{"compound": "La₂Pd₇Au₃", "space_group": "R3m, no. 160", "system": "Hᵢ center", "method": "r2SCAN+rVV10", "binding energy of a single interstitial H atom [eV]": 0.29, "excess volume of the cell with one added H atom over the pristine cell [Å³]": 5.1, "ΔM_tot of the cell on adding one H atom [μ_B]": 0.00}